CuNi4Sb in No. 12; r²SCAN; electrons per atom (filled shells, Ni 3d) 9.0; band centre from the Fermi level (filled shells, Ni 3d) -1.74 eV; electrons per atom (filled shells, Cu 3d) 9.7; band centre from the Fermi level (filled shells, Cu 3d) -3.32 eV; electrons per atom (filled shells, Sb 5s) 1.6; band centre from the Fermi level (filled shells, Sb 5s) -11.07 eV
ordered Cs0.2Na0.8Br in No. 12; r2SCAN+rVV10; energy of formation -1.80 eV per atom
C18H10Br2N2O2S in No. 15; r2SCAN+rVV10; mean Bader charge (C) 0.10 e; mean Bader charge (H) 0.09 e; mean Bader charge (O) -1.37 e; mean Bader charge (N) -1.26 e; mean Bader charge (S) 2.66 e; mean Bader charge (Br) -0.06 e
ZrMn2C2 in P-3m1; r²SCAN; nearest neighbours (Mn–C) 1.99 Å; nearest neighbours (Zr–C) 2.45 Å
Ag5Pd6S in No. 71; r²SCAN; reflectance (450 nm) 50 %; reflectance (550 nm) 54 %; reflectance (633 nm) 59 %; reflectance (650 nm) 60 %
Au3Ga4PtY2 in No. 115; r²SCAN; mean Bader charge (Y) 1.82 e; mean Bader charge (Pt) -1.15 e; mean Bader charge (Au) -1.31 e; mean Bader charge (Ga) 0.36 e
AuRh4Ti3 in No. 166; r²SCAN (remark: metallic, and in good metals electrons carry most of the heat); bulk over shear modulus 7.34; longitudinal sound speed 4.84 km/s; transverse sound speed 1.64 km/s; mean sound speed 1.87 km/s; Debye temperature 227 K; minimum lattice thermal conductivity 0.75 W/(m K)
Hg2ITe in No. 46; r2SCAN+rVV10; colour CIELAB (L*) 63; colour CIELAB (a*) 2; colour CIELAB (b*) -4; colour CIELAB (C*) 4
SrY2Ga6 in P6/mmm; r²SCAN; mean Bader charge (Sr) 1.34 e; mean Bader charge (Y) 1.67 e; mean Bader charge (Ga) -0.78 e
AlC2GeZr4 in No. 187; r²SCAN; energy of formation -0.82 eV per atom
Cr2GeMnSe6 in No. 146; r²SCAN; shear modulus 39.6 GPa; Young's modulus 101 GPa; Poisson ratio 0.27; density 5.59 g/cm³; hydrostatic bulk modulus 74.5 GPa; universal anisotropy index 0.11
potassium zinc orthophosphate in No. 33; HSE; calculated least direct gap 6.06 eV; calculated band gap with spin-orbit coupling 6.04 eV
SrCu2Se2 in Fddd; r²SCAN; volume 21.5 Å³ per atom
C3La2W in No. 64; r²SCAN; calculated least direct gap 0.37 eV; calculated band gap with spin-orbit coupling 0.30 eV
IrPd2Y8 in No. 12; r²SCAN; energy of formation -0.51 eV per atom
Au2GaInSr in No. 129; r²SCAN; nearest neighbours (Au–Ga) 2.62 Å; nearest neighbours (Au–In) 2.73 Å; nearest neighbours (Sr–Ga) 3.48 Å
dicesium oxalate in No. 14; r2SCAN shifted to the HSE06 gap; refractive index at long wavelengths 1.60; electronic permittivity 2.55; refractive index at 589 nm 1.61; birefringence at long wavelengths 0.022; birefringence at 589 nm 0.024; Abbe number 55
Br2Cl2Cs2Eu in No. 139, 151Eu Mössbauer parameters; r2SCAN+rVV10; isomer shift against EuF3 (Eu) -13.0 mm/s; quadrupole coupling (Eu) 3.49 mm/s; field gradient Vzz (Eu) 2.77 ×10²¹ V/m²; field gradient's asymmetry (Eu) 0.00
C12H8Br2HgN4 in P-1; r2SCAN+rVV10; mean Bader charge (Hg) 0.79 e; mean Bader charge (C) 0.36 e; mean Bader charge (N) -1.29 e; mean Bader charge (H) 0.11 e; mean Bader charge (Br) -0.45 e
InMg2Sn3 in No. 65; r²SCAN; states at Fermi level with spin-orbit coupling 0.42 per eV per atom
TlHg2MoF6 in Immm; r2SCAN+U shifted to the HSE06 gap; refractive index at 589 nm (along a) 2.04; refractive index at 589 nm (along b) 1.94; refractive index at 589 nm (along c) 1.95
ScZr4 in Imma; r²SCAN; unscreened plasma energy of free electrons 2.83 eV; least unscreened plasma energy over polarisations 1.91 eV; lowest plasmon 8.47 eV; sunlight absorbed by an opaque piece 40 %; daylight through a 10 nm film 20 %; width of hyperbolic range 0.00 eV
Ca4GaSb in Pnma; HSE; calculated band gap 0.29 eV
Au2Sb4Sr3Zn2 in No. 164; r2SCAN+rVV10; electrons per atom (filled shells, Sb 5p) 4.6; band centre from the Fermi level (filled shells, Sb 5p) -2.92 eV
CaSn2Zn2 in No. 11; r²SCAN; mean Bader basin volume (Ca) 16.0 Å³; mean Bader basin volume (Zn) 19.4 Å³; mean Bader basin volume (Sn) 30.7 Å³
La8RuSn2 in No. 12; r²SCAN; resistivity times mean free path along worst axis 33.9 ×10⁻¹⁶ Ω m²
ZnInPS in R3m; r²SCAN; distance to the next valence band 0.00 eV
RbPu2Cl7 in Cmmm; r2SCAN+U; field gradient Vzz (Rb) -1.83 ×10²¹ V/m²; field gradient's asymmetry (Rb) 0.57; quadrupole coupling size (Rb) 5.89 MHz; highest NQR line (Rb) 3.10 MHz
TlCu(SeO4)2 in R-3; HSE; calculated band gap 1.51 eV
Rh6ZnP4 in P-6m2; r²SCAN; states at the Fermi level 0.39 per eV per atom
InSnTe in R-3m; HSE; calculated least direct gap 0.33 eV; calculated band gap with spin-orbit coupling 0.20 eV; calculated least direct gap with spin-orbit coupling 0.20 eV
La2Pd3SnZn4 in No. 115; r²SCAN; shear modulus 19.0 GPa; Young's modulus 53.4 GPa; Poisson ratio 0.40; density 8.07 g/cm³; hydrostatic bulk modulus 91.9 GPa; universal anisotropy index 1.4